Computed values

We ran r2SCAN+rVV10 on a full inhibitor layer of pinacolborane (bound by HBpin + H* → BC6H12O2* + H2) on amorphous Al2O3 with 7.2 OH per nm² (1.11 nm² cell, 2.7 molecules per nm²) (remark: one patch of a glass that a learned potential made; the slab has a lower form) and found that its mean length of the B-O bonds to the surface is 1.34 Å, its mean Bader charge of a molecule's largest adsorbed fragment is 0.80 e and its change in the cell's dipole moment from the uninhibited surface (positive if its positive end points outward) is 0.41 e Å.